Simulation summary

Si2GeN4 (Imma), neutral Si vacancy (4-fold site), 28-atom cell, from the pure elements / PET-OMAD-S (machine-learned potential) / ΔEf 10.02 eV
CdO₈Sn₂Zn₃ (Imm2), neutral V_O defect (next to 1 Cd, 1 Sn and 2 Zn), 28-atom supercell, referenced to the pure elements / SevenNet-l3i5+D3(BJ) (machine-learned potential) / ΔEf 3.56 eV